Computed values

[r²SCAN+rVV10] 2-atom In cluster on the bare NiAl(110) surface, most stable flat-lying geometry: shortest intracluster In–In distance = 3.34 Å, shortest distance to a surface Ni atom = 2.70 Å, qB(cluster) = 0.48 e, total Hirshfeld spin moment of the cluster = 0.0 Bohr magnetons, binding energy of the cluster to the surface, relative to the free cluster in the same frozen geometry (positive if bound) = 4.50 eV
[r²SCAN+rVV10] 2×1 reconstruction of the clean Ge(001) surface, reaction SbH3(g) → SbH2* + H* (dissociative adsorption; SbH2 goes to the Ge atom and H to the Sn atom) at neighbouring atoms of two dimers in one row (bare Ge and bare Sn), surface cell area 2.56 nm²: R(Sb-Ge) in the transition-state geometry, new bond = 2.64 Å, R(H-Sn) in the transition-state geometry, new bond = 2.05 Å, R(Sb-H) in the transition-state geometry, bond broken = 1.98 Å, lower bound on ν‡ (imaginary mode, absolute value) = 597 cm⁻¹
[r²SCAN+rVV10] zinc blende GaN co-doped with 12.5% Sr and 12.5% Sn on the cation sites, unstressed, disorder represented by a single Ga36Sr6Sn6N48 quasirandom cell: average volume per cation = 25.46 Å³
[HSE] alpha-Al2O3 (R-3c, no. 167), F-for-O substitution complexed with a N-for-O substitution, charge +1, spin 1/2, about C1 symmetry, nucleus: N with 4 Al at 1.88 to 2.10 Å, part of the defect and with the most spin: p-orbital spin population in the atom's PAW sphere = 0.526 electrons